DFT results

| crystal | case | method | remark | E_elec(products) − E_elec(reactants) [eV] | Δ_rG at 200 °C, p_i = 1 bar for every gas [eV] | Δ_rG at 300 °C, p_i = 1 bar for every gas [eV] | Δ_rG at 400 °C, p_i = 1 bar for every gas [eV] |
|---|---|---|---|---|---|---|---|
| thermal decomposition of gaseous Ru(CO)4 to solid ruthenium and 4 CO(g) | - | RPBE//rev-vdW-DF2 | this method missed its lab check, putting depositions too far uphill | 2.02 | -0.09 | -0.50 | -0.89 |
| reaction Rh(C2H4)2Cp(g) + 49/4 O2(g) → Rh(s) + 9 CO2(g) + 13/2 H2O(g) | - | rev-vdW-DF2 | this method missed its lab check, putting depositions too far uphill | -51.97 | -52.80 | -53.05 | -53.30 |
| reaction 3 Rh(C2H4)2Cp(g) + 8 SiH2I2(g) → Rh3Si4(s) + 3 CpH(g) + 4 SiI4(g) + 6 C2H4(g) + 13/2 H2(g) | - | r²SCAN+rVV10//rev-vdW-DF2 | this method missed its lab check, putting depositions too far uphill | -4.24 | -9.31 | -10.30 | -11.27 |
| the reaction Rh(acac)(CO)2(g) + Al(C2H5)3(g) → RhAl(s) + CH3CCC(CH3)O(g) + CH3CHO(g) + 2 C2H4(g) + 2 CO(g) + 2 H2(g) | acac: acetylacetonate | RPBE//rev-vdW-DF2 | this method missed its lab check, putting depositions too far uphill | 3.39 | -1.38 | -2.23 | -3.07 |
| overall ALD reaction Mo(CH2CHCHCH2)3(g) + 12 NH3(g) → Mo(s) + 12 HCN(g) + 21 H2(g) | - | r²SCAN+rVV10//rev-vdW-DF2 | this method missed its lab check, putting depositions too far uphill | 27.55 | 9.93 | 7.24 | 4.50 |
| overall reaction MoCl4 (g) + 3SiH3N(CH3)2 (g) → MoSi2 (s) + SiCl4 (g) + 3CH3NCH2 (g) + 6H2 (g) | - | r²SCAN+rVV10//rev-vdW-DF2 | this method missed its lab check, putting depositions too far uphill | 0.58 | -3.26 | -3.91 | -4.58 |
| reaction IrCp(CO)2(g) + 1/2 CH3CH2OH(g) → Ir(s) + CpH(g) + 1/2 CH3CHO(g) + 2 CO(g) | - | rev-vdW-DF2 | this method missed its lab check, putting depositions too far uphill | 1.61 | 0.03 | -0.26 | -0.55 |
| reaction 2 RuH2(PF3)4(g) + Si3H8(g) → Ru2Si3(s) + 8 PF3(g) + 6 H2(g) | - | r²SCAN+rVV10//rev-vdW-DF2 | this method missed its lab check, putting depositions too far uphill | 2.51 | -5.25 | -6.71 | -8.15 |